Computed values

1. the reaction SiH2I2* → SiHI2* + H* on Si-terminated hexagonal MoSi2(10-11): harmonic transition-state theory on r2SCAN+rVV10//rev-vdW-DF2 (remark: the same calculation in rev-vdW-DF2 missed its lab check on barriers; the surface itself rearranges; an adsorbate has partly split; the saddle is mainly another motion than the bond's breaking; further bonds break past the saddle) log10 k_b (s⁻¹ per site, unit coverages) at 300 °C -1.4
2. reaction Ti(N(CH3)2)2* → Ti(CH3NCH2)(N(CH3)2)* + H* on Al-terminated γ-TiAl(110): harmonic transition-state theory on RPBE//rev-vdW-DF2 (remark: the barrier may be too low, as DFT didn't follow the whole path) log10 k_b (s⁻¹ per site, unit coverages) at 300 °C 6.9
3. conversion of Al(CH3CH(CH2)CH3)3* and CoCl2* into Al(CH3CH(CH2)CH3)3Cl* and CoCl* on aluminum/cobalt-terminated CoAl(110): harmonic transition-state theory on RPBE//rev-vdW-DF2 (remark: the program warned about an electronic state; may include the slab's own magnetism; only an estimate, as no saddle converged) log10 k_b (s⁻¹ per site, unit coverages) at 300 °C 6.9
4. dissociation of adsorbed MoOI3 into adsorbed MoI3 and O on Mo(110): harmonic transition-state theory on rev-vdW-DF2 (remark: this method missed its lab check on barriers; a bond is so stretched that an adsorbate may be little more than its pieces; further bonds break past the saddle) log10 k_b (s⁻¹ per site, unit coverages) at 300 °C 8.3
5. the reaction Ir(C2H5)Cl2* + H* → IrCl2* + C2H6* on Ir(111): harmonic transition-state theory on RPBE//rev-vdW-DF2 (remark: a bond is so stretched that an adsorbate may be little more than its pieces) log10 k_b (s⁻¹ per site, unit coverages) at 300 °C 2.9
6. adsorbed SiH4 + adsorbed I → adsorbed SiH3 + adsorbed HI on Si-terminated TaSi2(10-12): harmonic transition-state theory on optB88-vdW//rev-vdW-DF2 (remark: the same calculation in rev-vdW-DF2 missed its lab check on barriers; the barrier may be far too high, as the path may not begin at the reactant's lowest pose) log10 k_b (s⁻¹ per site, unit coverages) at 300 °C 9.3
7. elementary step AlH3* + CuI* → AlH3I* + Cu* on Al-terminated θ-CuAl2(001): harmonic transition-state theory on r2SCAN+rVV10//rev-vdW-DF2 (remark: the same calculation in rev-vdW-DF2 missed its lab check on barriers; the surface itself rearranges) log10 k_b (s⁻¹ per site, unit coverages) at 300 °C 6.1
8. surface decomposition of SiClI2* to SiI2* + Cl* on the Si termination of tetragonal-phase WSi2(112): harmonic transition-state theory on rev-vdW-DF2 (remark: this method missed its lab check on barriers; a pose with a barely broken bond is lower; no saddle was found on the path) log10 k_b (s⁻¹ per site, unit coverages) at 300 °C 7.2
9. dissociation step Mo(NH3)(CO)2(ad) → Mo(CO)2(ad) + NH3(ad) on β-Mo2N(001) with mixed Mo/N termination: harmonic transition-state theory on optB88-vdW//rev-vdW-DF2 (remark: the same calculation in rev-vdW-DF2 missed its lab check on barriers; the surface itself rearranges; the program warned about an electronic state) log10 k_b (s⁻¹ per site, unit coverages) at 300 °C 3.6
10. reaction Ru(PhEt)(chd)* + O* → Ru(chd)* + cyclo[C(CH2CH3)CH(O)CHCHCHCH]* on Ru(10-15), PhEt: ethylbenzene, chd: 1,3-cyclohexadiene: harmonic transition-state theory on RPBE//rev-vdW-DF2 (remark: the saddle is only one stage's, and another may be higher; the barrier may be far too high, as the path may not begin at the reactant's lowest pose; the path may not begin at the reactant's pose; DFT didn't follow the whole path) log10 k_b (s⁻¹ per site, unit coverages) at 300 °C -0.6
11. reaction Ti(N(CH3)2)2Cl2* + SiH3* → Ti(N(CH3)2)2Cl* + SiH3Cl* on Si-terminated C54-TiSi2(111): harmonic transition-state theory on RPBE//rev-vdW-DF2 (remark: a pose with a barely broken bond is lower) log10 k_b (s⁻¹ per site, unit coverages) at 300 °C 3.1
12. Co(CO)2(NO)* → Co(CO)2* + NO* on Si-terminated CoSi2(111): harmonic transition-state theory on optB88-vdW//rev-vdW-DF2 (remark: the same calculation in rev-vdW-DF2 missed its lab check on barriers; only an estimate, as no saddle converged; a reactant or product has no intact minimum) log10 k_b (s⁻¹ per site, unit coverages) at 300 °C 4.6
13. dissociation of adsorbed Zn(C2H5)(acac) into adsorbed Zn(C2H5) and adsorbed acetylacetonate on the (111) surface of Rh, acac: acetylacetonate: harmonic transition-state theory on RPBE//rev-vdW-DF2 log10 k_b (s⁻¹ per site, unit coverages) at 300 °C 9.6, log10 of the reactive sticking probability at 300 °C -8.6
14. elementary step *SiI3N(C(CH3)(NCH(CH3)2))(CH(CH3)2) → *iPr-amd + *SiI3 on CoSi(100) (Co/Si-terminated), iPr-amd: N,N'-diisopropylacetamidinate: harmonic transition-state theory on RPBE//rev-vdW-DF2 (remark: only an estimate, as no saddle converged) log10 k_b (s⁻¹ per site, unit coverages) at 300 °C -13.5, log10 of the reactive sticking probability at 300 °C -17.9
15. surface reaction Ti(NH)F3(ads) → Ti(HF)NF2(ads) on TiN(100) with N/Ti termination: harmonic transition-state theory on rev-vdW-DF2 (remark: this method missed its lab check on barriers; a bond is so stretched that an adsorbate may be little more than its pieces) log10(k_rev/s⁻¹) at 300 °C 11.9
16. reaction Pt(cyclo[CH2CH2CHCHCH2CHCHCH])* → Pt* + cyclo[CH2CH2CHCHCH2CHCHCH]* on Si-terminated PtSi(011) (axes b < a < c): harmonic transition-state theory on optB88-vdW//rev-vdW-DF2 (remark: the same calculation in rev-vdW-DF2 missed its lab check on barriers; the surface itself rearranges; a much lower path may exist; no saddle, and the path may rise further) log10 k_b (s⁻¹ per site, unit coverages) at 300 °C 9.3
17. CO* → C* + O* on Ni/Si-terminated NiSi(111): harmonic transition-state theory on rev-vdW-DF2 (remark: this method missed its lab check on barriers; the surface itself rearranges) log10 k_b (s⁻¹ per site, unit coverages) at 300 °C -4.3
18. adsorbed NH3 + adsorbed F → adsorbed NH2 + adsorbed HF on Al-terminated RuAl(100): harmonic transition-state theory on optB88-vdW//rev-vdW-DF2 (remark: the same calculation in rev-vdW-DF2 missed its lab check on barriers) log10 k_b (s⁻¹ per site, unit coverages) at 300 °C 10.6
19. reaction Mo(N(CH3)2)4* + H* → Mo(N(CH3)2)3* + HN(CH3)2* on Si-terminated Mo3Si(110): harmonic transition-state theory on RPBE//rev-vdW-DF2 (remark: the program warned about an electronic state; only an estimate, as no saddle converged) log10 k_b (s⁻¹ per site, unit coverages) at 300 °C -11.0
20. reaction Rh(acac)3* → Rh(CH3C(O)CC(CH3)O)(acac)2* + H* on Al/Rh-terminated RhAl(110), acac: acetylacetonate: harmonic transition-state theory on RPBE//rev-vdW-DF2 (remark: the surface itself rearranges; close to its periodic image, so may depend on the cell's size) log10 k_b (s⁻¹ per site, unit coverages) at 300 °C -1.2
21. dissociation of adsorbed SiH2Cl2 into adsorbed SiH2Cl and Cl on Ni(111): harmonic transition-state theory on rev-vdW-DF2 (remark: this method missed its lab check on barriers; it probably has a faster way to split; only an estimate, as no saddle converged; a reactant or product has no intact minimum) log10 k_b (s⁻¹ per site, unit coverages) at 300 °C -5.1